First-principles data

When C5H11NNiO7S (space group P21, monoclinic) is calculated with r2SCAN+rVV10 shifted to the HSE06 gap, the onset of direct absorption at 1 per μm is 4.98 eV, the calculated onset above band gap is 0.03 eV, the onset of direct absorption at 10 per μm is 6.07 eV, the direct absorption at 589 nm is 0.00 per μm and the efficiency of an ideal solar cell 0.5 μm thick by direct absorption is 0.0 %.